Calculated properties

- otherwise hydrogen-terminated Si(110) surface, reaction CH3* + H* → CH4(g) (recombinative desorption) at two top atoms that surface each other across a trough (Si-CH3 and Si-H), 1.25 nm² simulation cell: r²SCAN+rVV10 (remark: this method missed its lab check on barriers) E<sub>act</sub>, measured from the start of the reaction coordinate 2.96 eV, activation energy of the reverse reaction starting from the adsorbed products 1.06 eV
- hydrogen-passivated (2×1) reconstruction of the silicon (001) surface, outside the reaction site, reaction SiH3* + H* → SiH2* + H2(g) (elimination from an adsorbed fragment; the group's H leaves with the other site's H, and its Si atom bonds to that site) at neighbouring atoms of two dimers in one row (Ge-SiH3 and Ge-H), 2.36 nm² simulation cell: rev-vdW-DF2//r²SCAN+rVV10 (remark: not checked against measurements) activation energy barrier (E<sub>a</sub>) 2.34 eV, activation energy of the reverse reaction starting from the adsorbed products 1.50 eV
- OH-covered amorphous SiO<sub>2</sub> (4.1 nm⁻²), etch step (*O)SiF3 + HCl(g) → *OH + SiClF3(g) (HCl breaking the last Si-O back bond; once the site has reacted with 1 HF), initial Si site coordination: 3 F at 1.56/1.57/1.57 Å + 1 O at 1.59 Å, A<sub>cell</sub> = 1.45 nm²: ωB97M-V//r²SCAN+rVV10 with a CCSD(T) cluster correction (remark: r2SCAN+rVV10 missed its lab check on barriers; one patch of a glass that a learned potential made; one site of one small amorphous model; the surface is metastable, as it has a lower form) barrier height measured from the adsorbed state 1.49 eV, ΔE<sub>TS</sub> (relative to the separated reactants) 1.23 eV, E<sub>a</sub>,rev (from the adsorbed products) 1.05 eV
- bare (100) face of TiN, reaction Ru(chd)(CO)3 → Ru(chd)(CO)2* + CO* (Ru(chd)(CO)3 = tricarbonyl(1,3-cyclohexadiene)ruthenium) at a full inhibitor layer of acetylacetone (enol) (bound by Hacac → C5H7O2* + ½ H2; 3.4 per nm²), 1.78 nm² periodic slab model: rev-vdW-DF2//r²SCAN+rVV10 (remark: not checked against measurements; from a constrained structure, not a true saddle; its electronic state is in doubt) barrier height measured from the adsorbed state 3.54 eV